Calculated properties

Within PET-MAD-S 1.6 (machine-learned potential), Hf2Zr2N3 (space group R3m) is found to have an elastic stiffness coefficient c11 of 304.0 GPa, an elastic stiffness coefficient c12 of 115.2 GPa, an elastic stiffness coefficient c13 of 97.74 GPa, an elastic stiffness coefficient c33 of 337.6 GPa and an elastic stiffness coefficient c44 of -52.71 GPa.